DFT results

Task: estimate the r2SCAN on r2SCAN+rVV10 geometries result for a surface Ni atom (bonded to H and 5 Si, and to Al of the adsorbate; 0.2 Å above the adsorbate-free surface's top heavy atom) beside intact adsorbed AlH3(NMe3) on clean NiSi(010) surface (indexed in Pnma with b as the shortest axis) (areal coverage of 0.89 per square nanometer) (remark: the thin slab distorts; the surface is metastable, as it has a lower form; at best metastable, as a reacted form is lower).
Answer: ground-state QTAIM charge of Ni -0.34 e and Bader charge of Ni with the core hole (hole charge included) 0.03 e

Task: estimate the r2SCAN on r2SCAN+rVV10 geometries result for a surface Ni atom (bonded to 6 Al and 4 Ni, and to B of the adsorbate; 0.2 Å below the adsorbate-free surface's top heavy atom) beside intact adsorbed BH3 on clean NiAl(110) surface (areal coverage of 1.08 per square nanometer).
Answer: ground-state QTAIM charge of Ni -1.50 e and Bader charge of Ni with the core hole (hole charge included) -0.75 e